Computed values

Crystal & Symmetry & Method & Average volume per atom [Å³ per atom] \\
\hline
Mn2IrCo2PdAl2 & #74 & SevenNet-l3i5 (machine-learned potential) & 13.2 \\
In4As3PS4 & #8 & PBEsol & 21.0 \\
V5Cr3 & #123 & PET-OMat-S (machine-learned potential) & 12.6 \\
Nb2MoNi & #225 & SOGGA11 & 15.8 \\